Task: estimate the DFT-r2SCAN result for Sr2GeTe4 in P21/m.
Answer: average electron effective mass 0.45 mₑ

Task: estimate the HSE06@PBE result for tetragonal CsReO4 in I4_1/amd, no. 141.
Answer: calculated smallest direct gap 5.852 eV

Q: What does MACE-MPA-0 (machine-learned potential) give for Al2TiO5 in Pnnm, no. 58?
A: The volume is 12.1 Å³/atom.

Q: What does r2SCAN+rVV10 give for TaMo6Cr in Cm, no. 8 (remark: doubtful: it includes the strain energy of another functional's geometry)?
A: The formation energy is 0.02 eV/atom.